NaPdPCl6 in P1 by G₀W₀@r²SCAN, before the exciton → computed G₀W₀ quasiparticle gap (excitonic effects neglected) 4.27 eV
Rb3Ga4AsBr12 in I23 by G₀W₀@r²SCAN, before the exciton → computed G₀W₀ quasiparticle gap (excitonic effects neglected) 5.47 eV